Relaxed structures from a DFT study of the ligand transfer O* + SF4 → O-SF3* + F*, which hands F to a top Ni atom (originally bonded to 5 O) on bare NiO(100)

They can include metastable forms and reference structures, such as a clean host or a free molecule. Learned potentials proposed many of the starting structures, and made any amorphous part.

A slab (F4Ni80O80S), relaxed in r2SCAN+rVV10 with the first 64 atoms held:
165
Lattice="11.7531 0 0 2.9383 11.7208 0 0 0 25" pbc="T T F"
O 0 0.001 6
O 2.938 0.001 6
O 5.876 0.001 6
O 8.815 0.001 6
Ni 1.469 1.471 6.013
Ni 4.407 1.471 6.012
Ni 7.346 1.471 6.012
Ni 10.284 1.471 6.012
O 2.938 2.932 6
O 5.876 2.932 6
O 8.815 2.932 6
O 11.753 2.932 6
Ni 1.469 4.401 6.013
Ni 4.407 4.401 6.013
Ni 7.346 4.401 6.013
Ni 10.284 4.401 6.013
O 2.938 5.862 6
O 5.876 5.862 6
O 8.815 5.862 6
O 11.753 5.862 6
Ni 4.407 7.331 6.013
Ni 7.346 7.331 6.013
Ni 10.284 7.331 6.013
Ni 13.222 7.331 6.013
O 2.938 8.792 6
O 5.877 8.792 6
O 8.815 8.792 6
O 11.753 8.792 6
Ni 4.407 10.261 6.013
Ni 7.346 10.261 6.013
Ni 10.284 10.261 6.013
Ni 13.222 10.261 6.013
Ni 2.938 2.915 8.049
Ni 5.877 2.915 8.049
Ni 8.815 2.915 8.049
Ni 11.753 2.915 8.049
Ni 2.938 5.845 8.049
Ni 5.877 5.845 8.049
Ni 8.815 5.845 8.049
Ni 11.753 5.845 8.049
Ni 2.938 8.775 8.049
Ni 5.877 8.775 8.049
Ni 8.815 8.775 8.049
Ni 11.753 8.775 8.049
Ni 2.938 11.705 8.049
Ni 5.876 11.705 8.049
Ni 8.815 11.705 8.049
Ni 11.753 11.705 8.049
O 1.469 1.448 8.062
O 4.407 1.448 8.061
O 7.346 1.448 8.061
O 10.284 1.448 8.062
O 1.469 4.378 8.062
O 4.407 4.378 8.062
O 7.346 4.378 8.062
O 10.284 4.378 8.062
O 4.407 7.308 8.062
O 7.346 7.308 8.062
O 10.284 7.308 8.062
O 13.222 7.308 8.062
O 4.407 10.238 8.062
O 7.346 10.238 8.062
O 10.284 10.238 8.062
O 13.222 10.238 8.062
Ni 1.469 1.44 10.13
Ni 4.409 1.435 10.133
Ni 7.347 1.44 10.127
Ni 10.285 1.442 10.131
O 2.943 2.909 10.121
O 5.876 2.913 10.123
O 8.819 2.907 10.129
O 11.753 2.905 10.131
Ni 1.464 4.374 10.135
Ni 4.409 4.372 10.126
Ni 7.349 4.373 10.13
Ni 10.285 4.373 10.133
O 2.942 5.833 10.131
O 5.874 5.835 10.135
O 8.813 5.838 10.132
O 11.747 5.84 10.133
Ni 4.408 7.304 10.129
Ni 7.345 7.301 10.133
Ni 10.283 7.302 10.133
Ni 13.22 7.303 10.127
O 2.939 8.768 10.128
O 5.881 8.767 10.132
O 8.813 8.765 10.132
O 11.754 8.769 10.129
Ni 4.408 10.232 10.133
Ni 7.346 10.234 10.133
Ni 10.283 10.232 10.132
Ni 13.223 10.232 10.13
O 2.938 11.696 10.132
O 5.871 11.693 10.131
O 8.816 11.692 10.131
O 11.754 11.695 10.13
O 1.467 1.43 12.205
O 4.411 1.417 12.192
O 7.36 1.429 12.184
O 10.287 1.436 12.196
Ni 2.939 2.896 12.172
Ni 5.876 2.888 12.187
Ni 8.819 2.898 12.211
Ni 11.764 2.907 12.216
O 1.458 4.366 12.204
O 7.358 4.371 12.195
O 10.28 4.369 12.208
Ni 2.928 5.828 12.202
Ni 5.871 5.824 12.215
Ni 8.815 5.83 12.218
Ni 11.757 5.827 12.224
O 4.412 7.308 12.19
O 7.336 7.289 12.213
O 10.276 7.302 12.202
O 13.212 7.309 12.187
Ni 2.938 8.757 12.21
Ni 5.877 8.759 12.215
Ni 8.81 8.76 12.215
Ni 11.749 8.761 12.21
O 4.406 10.222 12.204
O 7.344 10.218 12.21
O 10.286 10.222 12.203
O 13.226 10.226 12.203
Ni 2.942 11.693 12.213
Ni 5.884 11.698 12.221
Ni 8.813 11.697 12.223
Ni 11.755 11.69 12.213
O 4.419 4.376 12.258
O 2.996 2.934 14.121
Ni 7.344 1.419 14.248
O 5.952 2.872 14.164
O 11.74 2.862 14.241
Ni 7.334 4.334 14.25
O 5.78 5.765 14.239
O 2.936 5.917 14.16
O 11.741 5.862 14.247
Ni 13.208 7.277 14.249
Ni 13.224 10.21 14.246
O 8.852 11.686 14.246
Ni 1.479 1.42 14.26
Ni 10.297 1.42 14.253
O 8.818 2.859 14.255
Ni 4.364 4.309 14.291
Ni 10.302 4.343 14.253
O 8.797 5.822 14.266
Ni 4.403 7.266 14.256
Ni 7.345 7.276 14.262
Ni 10.273 7.28 14.255
O 2.939 8.726 14.257
O 5.868 8.708 14.265
O 8.799 8.741 14.263
O 11.764 8.744 14.258
Ni 4.41 10.205 14.25
Ni 7.342 10.228 14.257
Ni 10.28 10.207 14.25
O 2.933 11.688 14.257
O 5.86 11.671 14.251
O 11.751 11.702 14.252
Ni 4.409 1.466 14.372
Ni 1.503 4.352 14.397
F 4.383 2.005 16.238
F 2.001 4.329 16.243
S 4.194 4.123 16.488
F 5.803 4.091 16.775
F 4.173 5.746 16.759

A slab (F4Ni80O80S), relaxed in r2SCAN+rVV10 with the first 64 atoms held:
165
Lattice="11.7531 0 0 2.9383 11.7208 0 0 0 25" pbc="T T F"
O 0 0.001 6
O 2.938 0.001 6
O 5.876 0.001 6
O 8.815 0.001 6
Ni 1.469 1.471 6.013
Ni 4.407 1.471 6.012
Ni 7.346 1.471 6.012
Ni 10.284 1.471 6.012
O 2.938 2.932 6
O 5.876 2.932 6
O 8.815 2.932 6
O 11.753 2.932 6
Ni 1.469 4.401 6.013
Ni 4.407 4.401 6.013
Ni 7.346 4.401 6.013
Ni 10.284 4.401 6.013
O 2.938 5.862 6
O 5.876 5.862 6
O 8.815 5.862 6
O 11.753 5.862 6
Ni 4.407 7.331 6.013
Ni 7.346 7.331 6.013
Ni 10.284 7.331 6.013
Ni 13.222 7.331 6.013
O 2.938 8.792 6
O 5.877 8.792 6
O 8.815 8.792 6
O 11.753 8.792 6
Ni 4.407 10.261 6.013
Ni 7.346 10.261 6.013
Ni 10.284 10.261 6.013
Ni 13.222 10.261 6.013
Ni 2.938 2.915 8.049
Ni 5.877 2.915 8.049
Ni 8.815 2.915 8.049
Ni 11.753 2.915 8.049
Ni 2.938 5.845 8.049
Ni 5.877 5.845 8.049
Ni 8.815 5.845 8.049
Ni 11.753 5.845 8.049
Ni 2.938 8.775 8.049
Ni 5.877 8.775 8.049
Ni 8.815 8.775 8.049
Ni 11.753 8.775 8.049
Ni 2.938 11.705 8.049
Ni 5.876 11.705 8.049
Ni 8.815 11.705 8.049
Ni 11.753 11.705 8.049
O 1.469 1.448 8.062
O 4.407 1.448 8.061
O 7.346 1.448 8.061
O 10.284 1.448 8.062
O 1.469 4.378 8.062
O 4.407 4.378 8.062
O 7.346 4.378 8.062
O 10.284 4.378 8.062
O 4.407 7.308 8.062
O 7.346 7.308 8.062
O 10.284 7.308 8.062
O 13.222 7.308 8.062
O 4.407 10.238 8.062
O 7.346 10.238 8.062
O 10.284 10.238 8.062
O 13.222 10.238 8.062
Ni 1.468 1.44 10.131
Ni 4.407 1.441 10.128
Ni 7.343 1.442 10.126
Ni 10.286 1.444 10.129
O 2.934 2.905 10.127
O 5.877 2.906 10.124
O 8.817 2.903 10.124
O 11.756 2.904 10.128
Ni 1.47 4.372 10.131
Ni 4.405 4.37 10.128
Ni 7.347 4.372 10.128
Ni 10.284 4.373 10.129
O 2.935 5.847 10.134
O 5.87 5.84 10.128
O 8.818 5.836 10.126
O 11.759 5.842 10.135
Ni 4.413 7.297 10.132
Ni 7.348 7.304 10.141
Ni 10.283 7.304 10.135
Ni 13.218 7.297 10.139
O 2.937 8.77 10.128
O 5.866 8.769 10.134
O 8.818 8.768 10.13
O 11.765 8.767 10.138
Ni 4.411 10.235 10.136
Ni 7.346 10.229 10.134
Ni 10.282 10.229 10.131
Ni 13.219 10.235 10.13
O 2.936 11.69 10.135
O 5.87 11.693 10.134
O 8.813 11.696 10.127
O 11.759 11.693 10.13
Ni 2.943 8.753 12.145
O 1.466 1.43 12.201
O 4.404 1.437 12.19
O 7.343 1.434 12.188
O 10.281 1.431 12.195
Ni 2.937 2.897 12.208
Ni 5.877 2.901 12.206
Ni 8.813 2.902 12.206
Ni 11.754 2.899 12.209
O 1.468 4.367 12.2
O 4.402 4.359 12.183
O 7.35 4.353 12.187
O 10.293 4.355 12.183
Ni 2.941 5.825 12.221
Ni 5.893 5.824 12.198
Ni 8.811 5.836 12.213
Ni 11.75 5.827 12.211
O 4.373 7.322 12.234
O 7.345 7.289 12.204
O 10.299 7.298 12.205
Ni 8.806 8.748 12.218
Ni 5.885 8.752 12.224
Ni 11.751 8.756 12.232
O 4.369 10.206 12.246
O 7.342 10.232 12.202
O 10.293 10.234 12.192
O 13.254 10.196 12.241
Ni 2.936 11.693 12.223
Ni 5.881 11.69 12.212
Ni 8.809 11.688 12.211
Ni 11.741 11.699 12.196
O 13.251 7.323 12.258
Ni 4.413 1.42 14.247
Ni 7.325 1.434 14.245
Ni 10.276 1.45 14.248
O 5.88 2.876 14.248
Ni 4.412 4.322 14.241
Ni 10.278 4.341 14.244
O 5.87 5.73 14.195
O 8.859 5.772 14.217
O 11.735 5.793 14.242
O 5.809 8.776 14.221
O 8.85 8.775 14.227
Ni 10.253 10.212 14.246
O 5.897 11.708 14.242
O 11.717 11.713 14.245
Ni 1.468 1.431 14.254
O 2.931 2.885 14.255
O 8.808 2.878 14.251
O 11.759 2.881 14.257
Ni 1.474 4.34 14.251
Ni 7.361 4.362 14.258
O 2.962 5.828 14.254
Ni 4.552 7.174 14.27
Ni 13.151 7.195 14.331
Ni 10.247 7.272 14.267
O 11.779 8.774 14.272
Ni 7.352 10.174 14.265
Ni 4.48 10.3 14.319
Ni 13.105 10.324 14.26
O 8.801 11.681 14.252
O 14.652 11.672 14.268
Ni 7.367 7.268 14.443
O 2.908 8.748 14.905
F 7.265 7.243 16.283
F 13.467 7.462 16.449
S 2.884 8.791 16.44
F 4.154 10.013 16.427
F 3.984 7.74 16.839

A slab (F4Ni80O80S), relaxed in r2SCAN+rVV10 with the first 64 atoms held:
165
Lattice="11.7531 0 0 2.9383 11.7208 0 0 0 25" pbc="T T F"
O 0 0.001 6
O 2.938 0.001 6
O 5.876 0.001 6
O 8.815 0.001 6
Ni 1.469 1.471 6.013
Ni 4.407 1.471 6.012
Ni 7.346 1.471 6.012
Ni 10.284 1.471 6.012
O 2.938 2.932 6
O 5.876 2.932 6
O 8.815 2.932 6
O 11.753 2.932 6
Ni 1.469 4.401 6.013
Ni 4.407 4.401 6.013
Ni 7.346 4.401 6.013
Ni 10.284 4.401 6.013
O 2.938 5.862 6
O 5.876 5.862 6
O 8.815 5.862 6
O 11.753 5.862 6
Ni 4.407 7.331 6.013
Ni 7.346 7.331 6.013
Ni 10.284 7.331 6.013
Ni 13.222 7.331 6.013
O 2.938 8.792 6
O 5.877 8.792 6
O 8.815 8.792 6
O 11.753 8.792 6
Ni 4.407 10.261 6.013
Ni 7.346 10.261 6.013
Ni 10.284 10.261 6.013
Ni 13.222 10.261 6.013
Ni 2.938 2.915 8.049
Ni 5.877 2.915 8.049
Ni 8.815 2.915 8.049
Ni 11.753 2.915 8.049
Ni 2.938 5.845 8.049
Ni 5.877 5.845 8.049
Ni 8.815 5.845 8.049
Ni 11.753 5.845 8.049
Ni 2.938 8.775 8.049
Ni 5.877 8.775 8.049
Ni 8.815 8.775 8.049
Ni 11.753 8.775 8.049
Ni 2.938 11.705 8.049
Ni 5.876 11.705 8.049
Ni 8.815 11.705 8.049
Ni 11.753 11.705 8.049
O 1.469 1.448 8.062
O 4.407 1.448 8.061
O 7.346 1.448 8.061
O 10.284 1.448 8.062
O 1.469 4.378 8.062
O 4.407 4.378 8.062
O 7.346 4.378 8.062
O 10.284 4.378 8.062
O 4.407 7.308 8.062
O 7.346 7.308 8.062
O 10.284 7.308 8.062
O 13.222 7.308 8.062
O 4.407 10.238 8.062
O 7.346 10.238 8.062
O 10.284 10.238 8.062
O 13.222 10.238 8.062
Ni 1.472 1.44 10.136
Ni 4.404 1.445 10.135
Ni 7.347 1.444 10.13
Ni 10.286 1.437 10.129
O 2.936 2.901 10.129
O 5.879 2.901 10.131
O 8.817 2.903 10.123
O 11.751 2.899 10.123
Ni 1.467 4.368 10.122
Ni 4.409 4.366 10.136
Ni 7.344 4.369 10.127
Ni 10.285 4.37 10.125
O 2.942 5.842 10.115
O 5.877 5.844 10.124
O 8.812 5.842 10.129
O 11.75 5.84 10.122
Ni 4.404 7.302 10.143
Ni 7.349 7.298 10.133
Ni 10.284 7.305 10.129
Ni 13.222 7.309 10.126
O 2.946 8.77 10.145
O 5.88 8.775 10.132
O 8.808 8.771 10.133
O 11.75 8.773 10.127
Ni 4.402 10.231 10.145
Ni 7.346 10.236 10.131
Ni 10.284 10.234 10.129
Ni 13.227 10.228 10.139
O 2.945 11.689 10.138
O 5.875 11.688 10.138
O 8.81 11.695 10.133
O 11.754 11.695 10.129
O 1.474 1.424 12.208
O 4.412 1.427 12.204
O 7.35 1.438 12.197
O 10.287 1.429 12.194
Ni 2.943 2.909 12.225
Ni 5.87 2.916 12.226
Ni 8.82 2.898 12.203
Ni 11.752 2.89 12.203
O 1.447 4.349 12.168
O 4.403 4.345 12.201
O 7.363 4.36 12.181
O 10.285 4.362 12.184
Ni 2.936 5.821 12.162
Ni 5.867 5.822 12.194
Ni 8.817 5.827 12.2
Ni 11.75 5.829 12.2
O 7.335 7.33 12.235
O 10.276 7.306 12.196
O 13.203 7.309 12.176
Ni 5.862 8.734 12.154
Ni 8.813 8.764 12.218
Ni 11.75 8.766 12.207
O 7.31 10.198 12.235
O 10.276 10.238 12.198
O 13.226 10.224 12.21
Ni 2.94 11.683 12.219
Ni 5.872 11.687 12.229
Ni 8.825 11.708 12.199
Ni 11.759 11.691 12.212
O 4.435 7.324 12.25
Ni 2.949 8.735 12.264
O 4.432 10.188 12.281
O 2.797 5.788 14.1
Ni 10.283 1.422 14.248
Ni 1.447 4.331 14.227
Ni 7.348 4.34 14.238
Ni 10.291 4.338 14.239
O 5.962 5.815 14.153
O 8.858 5.805 14.233
O 11.727 5.812 14.241
Ni 10.293 7.277 14.244
Ni 13.193 7.271 14.23
Ni 10.309 10.221 14.246
Ni 7.459 10.339 14.242
Ni 1.476 1.429 14.26
Ni 7.362 1.446 14.251
Ni 4.411 1.472 14.256
O 2.927 2.877 14.27
O 5.888 2.892 14.271
O 8.825 2.889 14.253
O 11.748 2.873 14.254
Ni 7.424 7.2 14.306
O 2.919 8.727 14.306
O 11.732 8.75 14.259
O 8.776 8.798 14.262
Ni 13.216 10.196 14.263
O 5.921 11.651 14.267
O 8.856 11.719 14.25
O 11.761 11.682 14.261
O 14.679 11.699 14.251
Ni 4.394 4.422 14.421
Ni 4.322 10.262 14.357
Ni 4.302 6.977 14.527
O 5.76 8.616 14.952
F 4.319 5.639 16.07
S 6.059 8.909 16.427
F 4.719 10.109 16.43
F 7.224 7.596 16.451
F 5.105 7.99 17.247

A slab (F4Ni80O80S), relaxed in r2SCAN+rVV10 with the first 64 atoms held:
165
Lattice="11.7531 0 0 2.9383 11.7208 0 0 0 25" pbc="T T F"
O 0 0.001 6
O 2.938 0.001 6
O 5.876 0.001 6
O 8.815 0.001 6
Ni 1.469 1.471 6.013
Ni 4.407 1.471 6.012
Ni 7.346 1.471 6.012
Ni 10.284 1.471 6.012
O 2.938 2.932 6
O 5.876 2.932 6
O 8.815 2.932 6
O 11.753 2.932 6
Ni 1.469 4.401 6.013
Ni 4.407 4.401 6.013
Ni 7.346 4.401 6.013
Ni 10.284 4.401 6.013
O 2.938 5.862 6
O 5.876 5.862 6
O 8.815 5.862 6
O 11.753 5.862 6
Ni 4.407 7.331 6.013
Ni 7.346 7.331 6.013
Ni 10.284 7.331 6.013
Ni 13.222 7.331 6.013
O 2.938 8.792 6
O 5.877 8.792 6
O 8.815 8.792 6
O 11.753 8.792 6
Ni 4.407 10.261 6.013
Ni 7.346 10.261 6.013
Ni 10.284 10.261 6.013
Ni 13.222 10.261 6.013
Ni 2.938 2.915 8.049
Ni 5.877 2.915 8.049
Ni 8.815 2.915 8.049
Ni 11.753 2.915 8.049
Ni 2.938 5.845 8.049
Ni 5.877 5.845 8.049
Ni 8.815 5.845 8.049
Ni 11.753 5.845 8.049
Ni 2.938 8.775 8.049
Ni 5.877 8.775 8.049
Ni 8.815 8.775 8.049
Ni 11.753 8.775 8.049
Ni 2.938 11.705 8.049
Ni 5.876 11.705 8.049
Ni 8.815 11.705 8.049
Ni 11.753 11.705 8.049
O 1.469 1.448 8.062
O 4.407 1.448 8.061
O 7.346 1.448 8.061
O 10.284 1.448 8.062
O 1.469 4.378 8.062
O 4.407 4.378 8.062
O 7.346 4.378 8.062
O 10.284 4.378 8.062
O 4.407 7.308 8.062
O 7.346 7.308 8.062
O 10.284 7.308 8.062
O 13.222 7.308 8.062
O 4.407 10.238 8.062
O 7.346 10.238 8.062
O 10.284 10.238 8.062
O 13.222 10.238 8.062
Ni 1.472 1.436 10.135
Ni 4.405 1.441 10.135
Ni 7.345 1.445 10.129
Ni 10.284 1.438 10.13
O 2.939 2.916 10.139
O 5.868 2.913 10.139
O 8.814 2.907 10.13
O 11.759 2.909 10.136
Ni 1.468 4.367 10.13
Ni 4.413 4.371 10.145
Ni 7.342 4.376 10.138
Ni 10.283 4.369 10.129
O 2.935 5.832 10.132
O 5.869 5.832 10.141
O 8.819 5.831 10.126
O 11.76 5.832 10.131
Ni 4.411 7.302 10.142
Ni 7.346 7.295 10.126
Ni 10.284 7.299 10.128
Ni 13.22 7.304 10.133
O 2.936 8.759 10.125
O 5.873 8.763 10.114
O 8.818 8.765 10.122
O 11.755 8.761 10.129
Ni 4.406 10.238 10.137
Ni 7.348 10.236 10.123
Ni 10.284 10.233 10.125
Ni 13.224 10.234 10.128
O 2.937 11.701 10.131
O 5.88 11.704 10.131
O 8.818 11.704 10.124
O 11.752 11.698 10.124
O 1.463 1.44 12.205
O 4.403 1.445 12.207
O 7.344 1.441 12.194
O 10.28 1.43 12.198
Ni 2.941 2.896 12.224
Ni 5.874 2.904 12.217
Ni 8.81 2.897 12.213
Ni 11.744 2.879 12.202
O 1.504 4.393 12.229
O 7.341 4.367 12.209
O 10.292 4.352 12.197
Ni 2.953 5.842 12.159
Ni 8.818 5.822 12.206
Ni 11.754 5.822 12.214
O 7.366 7.282 12.173
O 10.291 7.287 12.195
O 13.234 7.254 12.236
Ni 2.946 8.757 12.199
Ni 5.878 8.761 12.162
Ni 8.818 8.761 12.2
Ni 11.75 8.761 12.201
O 4.41 10.236 12.204
O 7.366 10.243 12.172
O 10.285 10.231 12.186
O 13.207 10.229 12.186
Ni 2.945 11.67 12.229
Ni 5.871 11.677 12.228
Ni 8.816 11.698 12.204
Ni 11.749 11.689 12.204
O 4.382 4.396 12.275
Ni 5.867 5.852 12.261
O 4.379 7.257 12.25
O 6.021 8.773 14.1
Ni 7.346 1.411 14.248
Ni 1.357 4.217 14.233
Ni 10.258 4.333 14.248
Ni 7.371 7.281 14.226
Ni 10.275 7.273 14.244
O 2.851 8.745 14.158
O 8.842 8.746 14.24
O 11.712 8.756 14.232
Ni 7.372 10.225 14.23
Ni 10.276 10.215 14.24
Ni 13.218 10.215 14.241
Ni 1.466 1.365 14.254
Ni 4.402 1.408 14.258
Ni 10.268 1.387 14.251
O 11.711 2.843 14.252
O 2.895 2.91 14.262
O 5.89 2.863 14.251
O 8.807 2.878 14.262
Ni 7.351 4.357 14.264
O 5.891 5.837 14.3
O 8.834 5.809 14.258
O 11.787 5.765 14.257
Ni 13.142 7.36 14.311
O 2.927 11.669 14.276
O 5.888 11.686 14.274
O 8.82 11.687 14.254
O 11.744 11.671 14.255
Ni 4.492 4.303 14.351
Ni 4.422 10.154 14.418
Ni 4.513 7.601 14.528
O 3.047 5.921 14.941
F 4.498 8.951 16.068
F 4.095 4.447 16.433
S 2.76 5.643 16.422
F 13.345 6.961 16.437
F 3.719 6.577 17.221
